Compound, Symmetry, Case, Theory, Remark, Result
IGZO, P2/m, "interstitial fluorine, ordered cations, spin moment of 3 μB in the +2 charge state and 2 μB in the +1 charge state, with the +1 state in a metastable geometry", HSE06, the same atoms are lower as another defect; such values missed their lab check, "effective phonon energy (charge +2, along the +2/+1 configuration coordinate) 22 meV; relaxation energy (charge +1, from the geometry of charge +2) 1.27 eV; Huang Rhys factor (charge +1, from the geometry of charge +2) 37; effective phonon energy (charge +1, along the +2/+1 configuration coordinate) 30 meV"
m-zirconia, -, "zirconium-site lithium, μ_tot(q = -1) = 0 μB, μ_tot(q = -2) = 1 μB", r2SCAN, one charge is never the lowest (negative U); one vibration describes it poorly; such values missed their lab check, "effective phonon energy (charge -1, along the -1/-2 configuration coordinate) 94 meV; effective phonon energy (charge -2, along the -1/-2 configuration coordinate) 33 meV"
m-hafnium oxide, -, "oxygen-site nitrogen, 3-coordinate O site, mean O–Hf bond length 2.08 Å, spin-only moments 1 μB (charge +2) and 0 μB (charge +1), charge +1 in a higher-lying local minimum", r2SCAN, it has rearranged away from the named sites; one charge is never the lowest (negative U); such values missed their lab check, "effective phonon energy (charge +2, along the +2/+1 configuration coordinate) 22 meV; relaxation energy (charge +1, from the geometry of charge +2) 1.28 eV; Huang Rhys factor (charge +1, from the geometry of charge +2) 46; effective phonon energy (charge +1, along the +2/+1 configuration coordinate) 24 meV; emission width at 0 K (electron capture at charge +2) 0.44 eV"
β-silicon nitride, -, "silicon-site zinc, μ_tot(q = +1) = 1 μB, μ_tot(q = 0) = 2 μB", DD-r²SCAN, the spin is unsure; a lower electronic state was found; one vibration describes it poorly; such values missed their lab check, "effective phonon energy (charge +1, along the +1/0 configuration coordinate) 81 meV; Huang Rhys factor (charge 0, from the geometry of charge +1) 100; effective phonon energy (charge 0, along the +1/0 configuration coordinate) 40 meV; emission width at 0 K (electron capture at charge +1) 0.99 eV"
alpha-alumina, -, "aluminum-site rhodium, μ_tot(q = +2) = 2 μB, μ_tot(q = +1) = 1 μB", r2SCAN, such values missed their lab check, "effective phonon energy (charge +2, along the +2/+1 configuration coordinate) 64 meV; relaxation energy (charge +1, from the geometry of charge +2) 0.80 eV; Huang Rhys factor (charge +1, from the geometry of charge +2) 9.5; effective phonon energy (charge +1, along the +2/+1 configuration coordinate) 70 meV; emission width at 0 K (electron capture at charge +2) 0.64 eV"
diamond-cubic germanium, -, "substitutional sulfur atom, μ_tot(q = +1) = 1 μB, μ_tot(q = 0) = 0 μB", DD-r²SCAN, it has rearranged away from the named sites; one vibration describes it poorly; such values missed their lab check, "effective phonon energy (charge +1, along the +1/0 configuration coordinate) 16 meV; Huang Rhys factor (charge 0, from the geometry of charge +1) 3.8; effective phonon energy (charge 0, along the +1/0 configuration coordinate) 14 meV"
alpha-quartz SiO2, P3221, "vacancy of O next to a vacancy of Si, net spin 0 μB at charge +2 and 1 μB at charge +1, in a metastable form at charge +2", r2SCAN, a lower electronic state was found; it has rearranged away from the named sites; one charge is never the lowest (negative U); an unsure charge correction; one vibration describes it poorly; less sure for a partly filled level; one charge would lose its carrier to a band; such values missed their lab check, "effective phonon energy (charge +2, along the +2/+1 configuration coordinate) 48 meV; Huang Rhys factor (charge +1, from the geometry of charge +2) 100; effective phonon energy (charge +1, along the +2/+1 configuration coordinate) 34 meV"
wurtzite gallium nitride, -, "calcium–vacancy complex (Ca_Ga–V_N), μ_tot(q = +1) = 1 μB, μ_tot(q = 0) = 0 μB", r2SCAN, such values missed their lab check, "effective phonon energy (charge +1, along the +1/0 configuration coordinate) 19 meV; relaxation energy (charge 0, from the geometry of charge +1) 0.88 eV; Huang Rhys factor (charge 0, from the geometry of charge +1) 34; effective phonon energy (charge 0, along the +1/0 configuration coordinate) 22 meV; emission width at 0 K (electron capture at charge +1) 0.40 eV"
Si2N2O, Cmc21, "vacancy of Si, net spin 1 μB at charge +1 and 0 μB at charge 0", r2SCAN, such values missed their lab check, "effective phonon energy (charge +1, along the +1/0 configuration coordinate) 40 meV; relaxation energy (charge 0, from the geometry of charge +1) 1.07 eV; Huang Rhys factor (charge 0, from the geometry of charge +1) 20; effective phonon energy (charge 0, along the +1/0 configuration coordinate) 45 meV; emission width at 0 K (electron capture at charge +1) 0.65 eV"
β-Ga2O3, C2/m, "Fe on Ga's site, on the Ga site with 6 O neighbours at a mean 2.00 Å, net spin 4 μB at charge +1 and 5 μB at charge 0", HSE06, the spin is unsure; such values missed their lab check, "effective phonon energy (charge +1, along the +1/0 configuration coordinate) 38 meV; relaxation energy (charge 0, from the geometry of charge +1) 1.18 eV; Huang Rhys factor (charge 0, from the geometry of charge +1) 26; effective phonon energy (charge 0, along the +1/0 configuration coordinate) 40 meV; emission width at 0 K (electron capture at charge +1) 0.60 eV"
zinc-blende indium phosphide, F4̄3m, "vacancy on the indium sublattice, M_tot = 1 μ_B at q = 0, M_tot = 2 μ_B at q = -1, metastable state at q = 0", HSE06, the same atoms are lower as another defect; may be a broken-symmetry spin state; the spin is unsure; such values missed their lab check, "effective phonon energy (charge 0, along the 0/-1 configuration coordinate) 11 meV; relaxation energy (charge -1, from the geometry of charge 0) 0.34 eV; Huang Rhys factor (charge -1, from the geometry of charge 0) 26; effective phonon energy (charge -1, along the 0/-1 configuration coordinate) 12 meV; emission width at 0 K (electron capture at charge 0) 0.11 eV"
ordered Hf₀.₅Zr₀.₅O₂, Pc, "vacancy on the zirconium sublattice, μ_tot(q = -1) = 1 μB, μ_tot(q = -2) = 0 μB", r2SCAN, such values missed their lab check, "effective phonon energy (charge -1, along the -1/-2 configuration coordinate) 35 meV; relaxation energy (charge -2, from the geometry of charge -1) 1.45 eV; Huang Rhys factor (charge -2, from the geometry of charge -1) 34; effective phonon energy (charge -2, along the -1/-2 configuration coordinate) 38 meV; emission width at 0 K (electron capture at charge -1) 0.60 eV"
4H-silicon carbide, -, "silicon-site aluminum, at the h site of Si, total magnetic moment 1 μ_B for q = 0 and 0 μ_B for q = -1", DD-r²SCAN, such values missed their lab check, "effective phonon energy (charge 0, along the 0/-1 configuration coordinate) 44 meV; relaxation energy (charge -1, from the geometry of charge 0) 0.25 eV; Huang Rhys factor (charge -1, from the geometry of charge 0) 3.1; effective phonon energy (charge -1, along the 0/-1 configuration coordinate) 71 meV; emission width at 0 K (electron capture at charge 0) 0.39 eV"
wurtzite ZnO, P63mc, "Pd on Zn's site, net spin 2 μB at charge +2 and 3 μB at charge +1", r2SCAN, a lower electronic state was found; one vibration describes it poorly; one charge would lose its carrier to a band; such values missed their lab check, "effective phonon energy (charge +2, along the +2/+1 configuration coordinate) 39 meV; Huang Rhys factor (charge +1, from the geometry of charge +2) 36; effective phonon energy (charge +1, along the +2/+1 configuration coordinate) 37 meV"
diamond cubic silicon, Fd3̄m, "iron–hydrogen complex (Feᵢ–Hᵢ), M_tot = 3 μ_B at q = +2, M_tot = 2 μ_B at q = +1, metastable state at q = +2", r2SCAN, one charge would lose its carrier to a band; such values missed their lab check, "effective phonon energy (charge +2, along the +2/+1 configuration coordinate) 19 meV; relaxation energy (charge +1, from the geometry of charge +2) 0.10 eV; Huang Rhys factor (charge +1, from the geometry of charge +2) 4.3; effective phonon energy (charge +1, along the +2/+1 configuration coordinate) 23 meV"